First-principles data

ordered AgI0.25Cl0.75 (Pm-3m) by PBEsol -> E_f -0.37 eV/atom
CsSnFBr2 (P21/m) by vdW-DF2 -> E_f -1.98 eV/atom
CaHgSe2 (R-3m) by PBEsol+D3(BJ) -> E_f -1.02 eV/atom
TiNbGe2Si2 (C2) by PBEsol -> E_f -0.55 eV/atom
Cu2SnBr6 (R-3) by PBEsol+D3(BJ) -> E_f -0.70 eV/atom
MgVAsO2F8 (Cm) by r2SCAN+D3(BJ) -> E_f -2.65 eV/atom
Ca3La3AlGa2Si3 (C2) by HSE06 -> E_f -0.64 eV/atom
ZrNb2 (Cmcm) by HSE06 -> E_f 0.09 eV/atom